First-principles data

PBEsol predicts that the (100) surface of ZnSeF (space group C2) (10.2 Å film) has an EA of 4.87 eV.

TASK predicts that the (010) AgInSe₂ surface (space group Pna2₁) (slab thickness = 8.5 Å) has a valence band maximum below the vacuum level of 5.74 eV.

SevenNet-l3i5 (machine-learned potential) gives Ni_Cu in Sc₃Cu (space group Pnma) (1-in-8 replacement) a ΔE_sub of -0.64 eV.

PET-OMat-S+D3(BJ) (machine-learned potential) gives Mo substituting for In in InSb (space group P3m1) (1 in 18) a ΔE_sub of 2.87 eV.

PET-MAD-S 1.6 (machine-learned potential) gives Ga₂Al₃As₃Sb₂ (space group I-4m2) a bulk elastic modulus of 59 GPa.

r2SCAN+rVV10+SOC predicts that As_Sn in stannite-type Ag₂ZnSnS₄ (1-in-4 replacement) has a ΔE_sub of 1.91 eV.

SevenNet-0 (machine-learned potential) gives Rh_Co in ScCoSn₄ (space group Fmmm) (1-in-4 replacement) a ΔE_sub of -1.18 eV.

r2SCAN gives Mg2Pt5AsP (space group P4mm) a ρ_calc of 13.00 g/cm³, an average nearest-neighbour interatomic distance of 2.514 Å, an a of 4.121 Å, a c of 8.497 Å, a mean interatomic distance between phosphorus and its 5 nearest neighbouring atoms of 2.298 Å and a mean interatomic distance between arsenic and its 5 nearest neighbouring atoms of 2.389 Å.

WC predicts that the (010) Rh₃CuZn₂ surface (space group Cmmm) (slab thickness = 18.9 Å) has a density of electronic states g(E) within roughly 0.2 eV on either side of the Fermi level of 1.258 states/eV per atom.

PBEsol predicts that Al₄Ti₃O₁₂ (space group R-3) has a ΔEf of -3.02 eV/atom.

r2SCAN predicts that Ta_Hf in HfIrAl₅ (space group P4/mmm) (1-in-4 replacement) has an a of 4.172 Å, a c of 6.688 Å, a mean distance between the dopant and its 12 nearest neighbours of 2.882 Å and a change in average atomic volume of -0.953 %.

HISS predicts that FeCoNi₂Pt₄ (space group I4/mmm) has a magnetic moment of 1.27 μB/atom.

OFR2 gives Ba₂HfZr₂O₈ (space group C2/m) (remark: doubtful) a directional harmonic mean hole mass ⟨1/mh*⟩⁻¹ of 2.657 m_e.

PBEsol+DMFT predicts that the (001) FeCr₂S₄ surface (space group C2/m) (slab thickness = 5.1 Å) has a largest lasting magnetic moment of any d shell in the paramagnetic regime of 0.479 μ_B, a max. d-shell μ_inst of 1.931 μ_B and a ratio of the quasiparticle effective mass to the band mass of 1.379.

r2SCAN+rVV10 predicts that the (0001) Co₃PtNi₃ surface (space group P6₃/m) (slab thickness = 10.2 Å) has a surface formation energy of 2.40 J/m2.

TM gives In₃Te₂SeS (space group P-1) a calculated electronic band gap of 0.00 eV.

r2SCAN gives ScTi7As8 (space group Cm) a mean interatomic distance between scandium and its 6 nearest neighbouring atoms of 2.669 Å and a mean interatomic distance between titanium and its 6 nearest neighbouring atoms of 2.598 Å.

rev-vdW-DF2 gives S_Te (site 3 of 3) in Ag₂SnTe₃ (space group Cc) (1-in-18 replacement) (remark: doubtful: it includes the strain energy of another functional's geometry) a ΔE_sub of -0.35 eV.

HSE06 predicts that neutral Snᵢ in Sn₃Sb₄ (space group P-43m) (Sb-rich limit, 28-atom supercell) (remark: doubtful: it includes the strain energy of another functional's geometry) has a ΔEf of 1.54 eV.

r2SCAN gives the (110) surface of Sr2PdAg (space group Fm-3m) (13.2 Å film) a surface formation energy of 0.59 J/m2.

PBEsol predicts that Co substituting for Cr in Cr (space group Im-3m) (1 in 32) has a density of electronic states g(E) within roughly 0.4 eV on either side of the Fermi level of 0.776 states/eV per atom, a spin polarization near the Fermi level of 5.97 %, a M_tot per cell of 2.153 μ_B and a largest local spin magnetic moment μ_spin of 1.003 μ_B.

PET-OMat-S (machine-learned potential) predicts that PtPS (space group P2₁3) has a vL (polycrystal) of 4.437 km/s, an aggregate shear-wave velocity VS of 2.051 km/s and an elastic-constant Debye temperature TD of 268.8 K.

HSE06 predicts that the (11-20) RbBS₂ surface (space group R-3c) (slab thickness = 7.9 Å) has a surface formation energy of 0.20 J/m2.

MACE-MPA-0 (machine-learned potential) predicts that a neutral C-on-N antisite (next to 6 Hf) in Hf3Zr2CN4 (space group C2/m) (30-atom cell, from the pure elements) has a ΔEf of 1.15 eV.